Computed values

ZrGe2O6 (C222) was studied in rigid-ion Morse (force field) (remark: without LO-TO splitting), where its highest optical phonon frequency at Γ equals 1058 cm⁻¹.
Within PET-OMAD-S+D3(BJ) (machine-learned potential), In<sub>2</sub>SeS (P3m1) (remark: without LO-TO splitting) is found to have a highest optical phonon frequency at Γ of 284 cm⁻¹.